* GaAlN₂ (Pmn2₁): HSE06@PBE calculated minimum direct band gap 4.019 eV
* MnZnAl4Te8 (P1), neutral Li interstitial, 28-atom cell, from the pure elements: r²SCAN (remark: doubtful: it includes the strain energy of another functional's geometry) E_form -0.26 eV
* Y2PBr3 (P4/mmm): MACE-MPA-0 (machine-learned potential) cell volume per atom 30.5 Å3/atom
* In₂AlN₃ (P3m1): GGA-PBEsol unit-cell parameter a 3.393 Å, unit-cell edge length c 16.59 Å